Computed values

A substitutional sulfur impurity at the phosphorus site in ZnGePAs (I2₁2₁2₁, orthorhombic) (1/8 substitution) was studied in hybrid DFT (HSE06), where its calculated widest DOS gap near the Fermi level EF equals 0.993 eV and its calculated gap between the highest occupied and lowest unoccupied levels equals 0.000 eV.
MoSeTe (P-3m1) was studied in DFT-LDA, where its calculated widest DOS gap near the Fermi level EF equals 0.493 eV and its calculated gap between the highest occupied and lowest unoccupied levels equals 0.493 eV.
wolframite indium orthoniobate was studied in HSE12, where its calculated widest DOS gap near the Fermi level EF equals 5.304 eV and its calculated gap between the highest occupied and lowest unoccupied levels equals 5.304 eV.
A neutral aluminum-on-yttrium antisite in AlSc₂YN₄ (R3̄m, rhombohedral) (supercell size: 32 atoms) was studied in DFT-LDA, where its calculated widest DOS gap near the Fermi level EF equals 0.273 eV and its calculated gap between the highest occupied and lowest unoccupied levels equals 0.273 eV.
ZrHf₃S₂Se₆ (P3m1, trigonal) was studied in HSE06+D3(BJ), where its calculated widest DOS gap near the Fermi level EF equals 0.963 eV and its calculated gap between the highest occupied and lowest unoccupied levels equals 0.963 eV.
Within DFT (PBEsol), a substitutional aluminum impurity at the zinc site (site 3 of 4) in ordered Hg₀.₃₇₅Zn₀.₆₂₅Te (Cm, monoclinic) (1/10 substitution) is found to have a calculated widest DOS gap near the Fermi level EF of 0.255 eV and a calculated gap between the highest occupied and lowest unoccupied levels of 0.000 eV.
In the lab, undoped Nb4Ba5O15 (P-3m1) shows a band gap of 3.8 eV. A substitutional iridium impurity at the niobium site (6-fold site) in hexagonal perovskite Nb₄Ba₅O₁₅ (1/4 substitution) was studied in hybrid DFT (HSE06), where its calculated widest DOS gap near the Fermi level EF equals 2.001 eV, its calculated gap between the highest occupied and lowest unoccupied levels equals 0.824 eV, its M_tot per cell equals 2 Bohr magnetons and its maximum site-projected spin moment equals 1.184 Bohr magnetons.
Within HSE06+D3(BJ), GaIn₃Se₃S (R3m, rhombohedral) is found to have a calculated widest DOS gap near the Fermi level EF of 1.289 eV and a calculated gap between the highest occupied and lowest unoccupied levels of 1.289 eV.
Within HISS, AlIn₅As₂Sb₄ (P1, triclinic) is found to have a calculated widest DOS gap near the Fermi level EF of 0.481 eV and a calculated gap between the highest occupied and lowest unoccupied levels of 0.481 eV.
Within hybrid DFT (HSE06), an isolated sheet of Mo₂SSe₂Te is found to have a calculated widest DOS gap near the Fermi level EF of 1.831 eV and a calculated gap between the highest occupied and lowest unoccupied levels of 1.831 eV.
PdPt3S4 (P42/m) was studied in hybrid DFT (HSE06), where its calculated widest DOS gap near the Fermi level EF equals 1.220 eV and its calculated gap between the highest occupied and lowest unoccupied levels equals 1.220 eV.
A substitutional gold impurity at the mercury site in HgK₂SiTe₄ (I4̄2m, tetragonal) (1/4 substitution) was studied in TASK, where its calculated widest DOS gap near the Fermi level EF equals 1.148 eV and its calculated gap between the highest occupied and lowest unoccupied levels equals 0.000 eV.
GaAuTe₂ (P1, triclinic) was studied in optB88-vdW, where its calculated widest DOS gap near the Fermi level EF equals 0.361 eV and its calculated gap between the highest occupied and lowest unoccupied levels equals 0.361 eV.
Sn3Ge4Si5 (Pm) was studied in hybrid DFT (HSE06), where its calculated widest DOS gap near the Fermi level EF equals 0.406 eV and its calculated gap between the highest occupied and lowest unoccupied levels equals 0.406 eV.
Mg2TiO4 (P4122) was studied in DD-PBE0, where its calculated widest DOS gap near the Fermi level EF equals 6.231 eV and its calculated gap between the highest occupied and lowest unoccupied levels equals 6.231 eV.
Experiment gives undoped YVO4 (I41/amd) a band gap of 3.8 eV. Within DD-RSH-CAM, a substitutional lanthanum impurity at the yttrium site in scheelite-type yttrium vanadate (1/4 substitution) is found to have a calculated widest DOS gap near the Fermi level EF of 5.783 eV and a calculated gap between the highest occupied and lowest unoccupied levels of 5.783 eV.